Within DD-PBE0 on HSE06 geometries, In on Si's site next to In on Si's site in diamond cubic Si in Fd-3m (charge -1, spin 1/2, about D3d symmetry, nucleus: Si with 4 Si at 2.34 to 2.36 Å, 5.83 Å from the atom with the most spin, mean of 6 alike) (remark: the isotropic part lacks core polarization) is found to have an isotropic ²⁹Si hyperfine coupling a of -13.1 MHz and an axial ²⁹Si hyperfine coupling b (A∥ = a + 2b) of -1.79 MHz. The complex formed by the F interstitial and the H interstitial in cubic indium sesquioxide (charge +1, spin 1/2, about C1 symmetry, nucleus: F with 3 In at 2.14 to 2.40 Å and 1 O at 2.43 Å, part of the defect, 4.72 Å from the atom with the most spin) was studied in r²SCAN on HSE06 geometries (remark: the defect's images may have set the spin's place), where its net spin on the atom (in its Voronoi cell) equals 0.023 electrons. Trichloro(cyclopentadienyl)hafnium adsorbed on a full inhibitor layer of acetylacetone (enol) (bound by Hacac + NH2* → C5H7O2* + NH3; 3.4 per nm²), less one molecule per cell, on amorphous Si3N4, surface groups: 4.3 NH2/nm² + 4.3 NH/nm² (1.16 nm² supercell) was studied in HSE06-D3(BJ)//r²SCAN+rVV10 (remark: not checked against measurements; one patch of a glass that a learned potential made; the slab has a lower form), where its molecular adsorption energy (negative if bound) equals -0.98 eV. An O atom (bonded to 2 In and 1 Ga; 3.17 Å from the defect) at an O vacancy holding one H (charge -1; as H on metal; the missing O was bonded to 2 In and 1 Ga; nearest metals In at 1.4 Å, In at 1.9 Å, Ga at 2.2 Å, In at 3.4 Å and In at 3.4 Å) in amorphous In-Ga oxide (In:Ga = 2:1) was studied in r2SCAN (remark: such values missed their lab check; a learned potential made the glass; metals trap two of the electrons, and in HSE06 such forms are almost never as stable as charge +1), where its quadrupole coupling C_Q of ¹⁷O equals 4.54 MHz and its field-gradient asymmetry η equals 0.48. Within HSE06, substitutional O on one Se site with an adjacent Se vacancy on the opposite side of free-standing monolayer 2H-WSe2 (remark: such sites, shapes and spins missed their lab check) is found to have a net spin moment (charge +1) of 1 μB, a distance from the O atom to its nearest neighbour, W (charge +1) of 2.01 Å, a Bader charge of the O atom (charge +1) of -1.22 e, a net spin moment (charge 0) of 0.0 μB, a distance from the O atom to its nearest neighbour, W (charge 0) of 2.04 Å and a Bader charge of the O atom (charge 0) of -1.15 e. the gas-phase dissociative ionization e⁻ + ZnEt(SiMe3) → Zn(SiMe3) + C2H5⁺ + 2 e⁻ was studied in ωB97M-V//ωB97X-D3(BJ) (remark: not checked against measurements), where its thermochemical threshold energy at 0 K equals 10.71 eV. the dissociation of MoO2S into MoOS and O in the gas phase was studied in CCSD(T)//ωB97X-D3(BJ) (remark: not checked against measurements; some of this molecule's thresholds have a large triples correction), where its bond dissociation energy at 0 K equals 5.93 eV. Within LAK on r²SCAN geometries, an O atom (bonded to 1 In, 1 Ga and 2 Zn at 1.91 to 2.12 Å) in amorphous phase of In-Ga-Zn-O with 3:1:2 cation stoichiometry (no defects, quench #3) (remark: such values missed their lab check; a learned potential made the glass) is found to have a quadrupole coupling C_Q of ¹⁷O of 2.48 MHz. Within ωB97M-V/C-PCM//B3LYP-D4, HF2⁻-mediated Ge–Sn bond scission in the GeSn model cluster GeF3-SnH3 in water (3 extra explicit H2O, [etchant] = 1 M, associative pathway) (remark: this method missed its lab check) is found to have a Gibbs energy of the reactant complex relative to the separated reactants (25 °C) of 11.0 kJ/mol, a Gibbs energy of the first transition state relative to the separated reactants (Ge-F forms and H transfer, 25 °C) of 9.9 kJ/mol, a Gibbs energy of the first intermediate relative to the separated reactants (adduct, 25 °C) of -4.9 kJ/mol, a Gibbs energy of the second transition state relative to the separated reactants (Ge-F forms and H transfer, 25 °C) of 10.3 kJ/mol, a Gibbs energy of the second intermediate relative to the separated reactants (adduct, 25 °C) of 5.2 kJ/mol and a Gibbs energy of the third transition state relative to the separated reactants (Ge-Sn breaks, 25 °C) of 100.6 kJ/mol. the reaction Ru(cymene)(chd)* → Ru(cymene)* + chd* on Ru(0001) precovered with 0.6 cymene per nm² (1.59 nm² cell, chd: 1,3-cyclohexadiene, cymene: p-cymene) was studied in optB88-vdW//rev-vdW-DF2 (remark: the same calculation in rev-vdW-DF2 missed its lab check on clean surfaces' barriers; the clean surface's value is doubtful; DFT didn't follow the whole path; the saddle is mainly another motion than the bond's breaking; it binds differently on the clean surface), where its energy of the transition state less that on the clean surface, both relative to the gas equals 2.61 eV. Within ωB97M-V/SMD//B3LYP-D4, splitting of SiF3–CH3 (a cluster mimicking low-k organosilica) at the Si–C bond by HF under aqueous conditions (3 extra explicit H2O, [etchant] = 1 M, associative pathway) (remark: this method missed its lab check; the change with temperature is unreliable) is found to have a Gibbs energy barrier at 80 °C (largest rise from the reactants or any minimum reached first) of 151.1 kJ/mol and a log10 of the Eyring rate per bond in s⁻¹ (80 °C, 1 mol/L of etchant) of -9.5. A surface Ti atom (bonded to 6 Si, and to O of the adsorbate; level with the adsorbate-free surface's top heavy atom) beside reacted N2O (split into N2 (on Ti) and O (on Si and Ti)) on clean C54-TiSi2(001) (0.64 nm⁻² coverage) was studied in r²SCAN ΔSCF on r²SCAN+rVV10 geometries (remark: its lab check passed, but had no case like this; the thin slab distorts; the surface is metastable, as it has a lower form; its calibration, in a metal, may not carry over; other products may be lower), where its core-level Ti 2p3/2 binding energy (from the Fermi level, calibrated to one measured line) equals 454.13 eV. A single Al self-diffusion hop by the vacancy mechanism in AlOs in Pm-3m (jump vector (1, 0, 0) in fractional coordinates, jump length 3 Å) was studied in r²SCAN + a wind-force scattering model (remark: this method missed its lab check; its sign is often wrong in transition metals), where its electron-wind coefficient K, the wind's effective charge times the resistivity (negative if pushed along the electron flow) (current along the jump) equals 82 μΩ cm. Within scalar-relativistic CCSD(T), a pair of neutral Zn and In atoms in vacuum (lowest-energy state found, with respect to the isolated atoms) (remark: not checked against measurements) is found to have an interaction energy (1.4 Å apart) of 28.11 eV, an interaction energy (1.5 Å apart) of 18.64 eV, an interaction energy (1.6 Å apart) of 12.33 eV, an interaction energy (1.8 Å apart) of 5.381 eV, an interaction energy (2 Å apart) of 2.232 eV and an interaction energy (2.2 Å apart) of 0.784 eV. the ionization equilibrium C3H4O4 ⇌ H⁺ + C3H3O4⁻ (aqueous) (ligand, in any protonation state: malonate) was studied in ωB97M-V/C-PCM//B3LYP-D4 with no outer waters and a literature proton hydration energy (remark: the same calculation in ωB97M-V/SMD missed its lab check), where its pKa at 25 °C equals 0.3. Within HSE06 + Boltzmann transport with a constant mean free path, Ca2Ge2Sn in P4/mbm (structure optimized with r2SCAN) (remark: the same calculation in r2SCAN missed its lab check) is found to have an apparent carrier density from the size of the mean Hall coefficient at 295 K of 3.67 ×10²² cm⁻³ and a Hall mobility at 295 K per nm of mean free path of 0.880 cm²/(V s). The initial uptake of MoO2Br2 with no inhibitor on TiN(111) with a full O layer on the sites of the next N layer and one third of the O terminated by H, versus amorphous SiO2 (4.1 OH/nm²) (precursor pressure of 10 Pa) was studied in transition-state theory on r²SCAN+rVV10 (no better than guessing on published processes) (remark: this method missed its lab check on sticking probabilities; first steps on ideal surfaces, not a film's selectivity; one patch of a glass that a learned potential made; the limits are for a further step that takes 1 s or no time; the slab has a lower form; this approach missed its lab check on selectivity; uptake on oxidised TiN may be too low), where its lower limit of log10 of the uptake rate on oxidised TiN over that on SiO2 (250 °C) equals -0.4, its lower limit of log10 of the uptake rate on oxidised TiN over that on SiO2 (400 °C) equals -0.3, its lower limit of log10 of the uptake rate on oxidised TiN over that on SiO2 (550 °C) equals -0.2, its upper limit of log10 of the uptake rate on oxidised TiN over that on SiO2 (250 °C) equals 4.6, its upper limit of log10 of the uptake rate on oxidised TiN over that on SiO2 (400 °C) equals 4.7 and its upper limit of log10 of the uptake rate on oxidised TiN over that on SiO2 (550 °C) equals 4.7. The reaction AlI2* + F* + SiI4(g) → AlI3* + SiFI3(g) at a top Al atom (originally bonded to 5 F) on α-AlF3(01-12), five-coordinated site (1.92 nm² surface cell) was studied in r²SCAN+rVV10 (remark: not checked against measurements; a state may be metastable), where its reaction energy of the ligand's uptake equals 1.19 eV. the gas-phase dissociation AlMe(NH3) → AlMe + NH3 was studied in B2GP-PLYP-D3(BJ)//ωB97X-D3(BJ) (remark: not checked against measurements), where its bond dissociation energy at 0 K equals 0.40 eV. Within ωB97M(2)//PBE0-D3(BJ), the gas-phase reaction Se(hmds)2 → Se(hmds) + hmds (hmds: bis(trimethylsilyl)amido) (remark: not checked against measurements) is found to have a bond dissociation enthalpy at 298 K of 242.8 kJ/mol. A substitutional Y atom in germanium-I (relaxed off-site Y configuration, +1 charge state) was studied in r2SCAN, where its displacement of Y from the lattice site equals 0.83 Å. Within r2SCAN, a Zn atom (bonded to 3 O; to 4 O without the defect; 2.55 Å from the defect) at interstitial H (charge -1; as a hydroxyl; nearest metals Ga at 2.3 Å, Zn at 2.6 Å, In at 2.8 Å, In at 2.8 Å and Zn at 2.9 Å) in InGaZnO4 in a low-density amorphous state at 5.53 g/cm³ (remark: not checked against measurements; a learned potential made the glass; it may ionize in a larger cell; metals trap two of the electrons, and in HSE06 such forms are almost never as stable as charge +1; includes a lasting rearrangement of the glass; without the cell's charged background, about 0.2 eV higher per unit of positive charge; with the core hole its sign may differ) is found to have an initial-state Zn 1s binding-energy shift (relative to its element's mean in the defect-free film) of 0.83 eV and an initial-state Zn 1s binding-energy shift (relative to the same atom without the defect) of 0.85 eV. Within binary-encounter-Bethe (BEB) theory on Hartree-Fock orbitals with an ωB97M-V threshold, gaseous BMe(OH2) (name: aqua(methyl)boron) (remark: not checked against measurements) is found to have an electron-impact ionization rate coefficient (Maxwellian electrons, kT = 2 eV) of 2.2e-16 m³/s, an electron-impact ionization rate coefficient (Maxwellian electrons, kT = 3 eV) of 1.6e-15 m³/s, an electron-impact ionization rate coefficient (Maxwellian electrons, kT = 5 eV) of 9.7e-15 m³/s and an electron-impact ionization rate coefficient (Maxwellian electrons, kT = 10 eV) of 5e-14 m³/s. Within PBE0-D3(BJ)/SMD//B3LYP-D4, the aqueous cleavage of the Ge-H bond of GeH3-H by F⁻ (3 further explicit waters, etchant at 1 mol/L, direct path with no adduct) (remark: this method missed its lab check) is found to have a Gibbs energy of the reactant complex relative to the separated reactants (25 °C) of 28.6 kJ/mol, a Gibbs energy of the transition state relative to the separated reactants (Ge-F forms, Ge-H breaks and H transfer, 25 °C) of 161.1 kJ/mol and a Gibbs energy of the product complex relative to the separated reactants (25 °C) of 50.3 kJ/mol. Within r²SCAN+rVV10//rev-vdW-DF2, SiCl4* on the Si-terminated RhSi(011) surface (MnP structure type, axes b < a < c) (remark: the same calculation in rev-vdW-DF2 missed its lab check on binding energies) is found to have a harmonic free energy of adsorption at 10 Pa (200 °C) of 0.67 eV, a harmonic free energy of adsorption at 10 Pa (300 °C) of 0.90 eV and a harmonic free energy of adsorption at 10 Pa (400 °C) of 1.12 eV. Within r²SCAN on HSE06 geometries, a vacancy of Ga in zinc-blende GaAs in F-43m (charge 0, spin 3/2, about C3v symmetry, nucleus: Ga with 4 As at 2.45 to 2.46 Å, 6.19 Å from the atom with the most spin, mean of 3 alike) (remark: rough, as it's sensitive to the k-mesh; the isotropic part lacks core polarization; in a test radical the isotropic part was over 25% off the all-electron value) is found to have an isotropic ⁶⁹Ga hyperfine coupling a of 5.97 MHz and an axial ⁶⁹Ga hyperfine coupling b (A∥ = a + 2b) of 1.12 MHz. Within PBEsol on r²SCAN+rVV10 geometries, Ruddlesden-Popper Ca2ZrO4 ((001) film at 0% biaxial strain, space group Pbca, the ideal Ruddlesden-Popper cell's axes a ≤ b) (remark: this method missed its lab check) is found to have an optical permittivity along a of 4.21, an optical permittivity along b of 4.21 and an optical permittivity along c of 4.10. The complex formed by a Sn-for-Hf substitution and an O monovacancy in monoclinic hafnium dioxide in P21/c (charge state 0, at the O site coordinated by 3 Hf at 2.04–2.14 Å) was studied in r2SCAN (remark: such values missed their lab check, which had only other elements; the frozen core may make Hf's shifts 10 to 20% too large), where its initial-state Hf 4f binding-energy shift from the perfect crystal (one atom 2.6 Å from the defect's centre) equals 0.00 eV, its initial-state Hf 4f binding-energy shift from the perfect crystal (one atom 2.9 Å from the defect's centre) equals 0.36 eV, its initial-state Hf 4f binding-energy shift from the perfect crystal (one atom 3.8 Å from the defect's centre) equals -0.12 eV, its initial-state Hf 4f binding-energy shift from the perfect crystal (one atom 4.0 Å from the defect's centre) equals -0.22 eV and its initial-state Hf 4f binding-energy shift from the perfect crystal (one atom 4.3 Å from the defect's centre) equals -0.21 eV. gaseous SiH3Ph⁺ (doublet, cation of: phenylsilane) was studied in ωB97X-D3(BJ), where its Hirshfeld charge on the Si atom equals 0.39 e, its Hirshfeld charge on each lone H on the central Si equals -0.04 e, its Hirshfeld charge on the phenyl ligand equals 0.72 e, its Hirshfeld spin population on the Si atom equals 0.03, its Hirshfeld spin population on each lone H on the central Si equals 0 and its Hirshfeld spin population on the phenyl ligand equals 0.93. the gas-phase dissociation Sn(CH2Ph)Cl3 → Sn(CH2Ph)Cl2 + Cl was studied in B2GP-PLYP-D3(BJ)//ωB97X-D3(BJ) (remark: not checked against measurements), where its bond dissociation energy at 0 K equals 3.62 eV. Within transition-state theory on r²SCAN+rVV10, the etch step (*O)2SiF2 + HF(g) + iPrOH(g) → (*O)SiF3 + *OH + CH3(CH(CH3)(OH))(g) (HF breaking the Si-O back bond, with iPrOH as the proton's relay; once the site has reacted with 1 HF) on a-SiO2 (4.1 OH/nm²) (site: Si, initial bonds: F 1.57 Å, F 1.58 Å, O 1.60 Å, O 1.61 Å, bond broken: 1.61 Å, cell area: 1.45 nm²) (remark: this method missed its lab check on barriers; one patch of a glass that a learned potential made; one site of one small amorphous model; the products lie above the transition state; the surface is metastable, as it has a lower form) is found to have a log10 of the rate constant of crossing the barrier in s⁻¹ (from the adsorbed state, 25 °C) of 5.8, a log10 of the rate constant of crossing the barrier in s⁻¹ (from the adsorbed state, 250 °C) of 8.9 and a log10 of the rate constant of crossing the barrier in s⁻¹ (from the adsorbed state, 600 °C) of 10.6. Within r2SCAN, the complex formed by antisite C on the Si sublattice and a Cl-for-C substitution in 4H-carborundum (4H, q = +3, Cs symmetry) is found to have a mean distance from C to 3 C neighbours (for the defect's C) of 1.530 Å and a net spin moment of 0 μB.